CoRhRu (110) (#107), 9.3 Å thick layer | HSE06 | theoretical bandgap energy 0.00 eV
ordered Hf1.5Zr0.5C (#166), Hf-site Sc (Sc_Hf), on 1 of 12 sublattice sites | PBEsol | substitutional energy 0.27 eV
Cu4AgPt3 (#25) | SevenNet-l3i5 (machine-learned potential) | mean atomic volume 14.1 Å³ per atom
SnNbTi2 (001) (#63), 9.4 Å thick layer | vdW-DF3-opt2 | mean density of states in a window of roughly ±0.2 eV centred on EF 1.156 states/eV per atom
Zn2ZrMg, (110) film, ≈12 Å thick, Mg → Li substitution at the outermost Mg sites | LDA | work function φ 3.76 eV
MoHfN (#156) | SCAN+rVV10 | mean density of states in a window of roughly ±0.4 eV centred on EF 0.351 states/eV per atom
RuMnNbTi (#216) | PET-OMat-S (machine-learned potential) | polycrystalline longitudinal sound velocity 6.312 km s⁻¹ | S-wave velocity of the polycrystalline material 3.377 km s⁻¹ | Debye temperature ΘD from the average sound velocity 458.8 K
Rb2TeCl2Br4 (101) (#87), 12.2 Å thick layer | HSEsol+SOC (remark: doubtful: it includes the strain energy of another functional's geometry) | surface energy γ 0.04 J m-2
Ta2NbWC3 (R3m), (11-20) surface, 6.2 Å film | PBEsol | work function φ 4.06 eV
Cu3RhMg4 (#123), neutral H at an interstitial site (H_i), simulation box of 32 atoms | r2SCAN | maximum host-atom displacement 0.171 Å
Ga4V2Er (101) (#139), 4.0 Å thick layer | CHGNet 0.3.0 (machine-learned potential) | surface energy γ 0.85 J m-2
Cu4Pt3 (11-20) (#160), 4.0 Å thick layer | HSE06 | work function φ 4.83 eV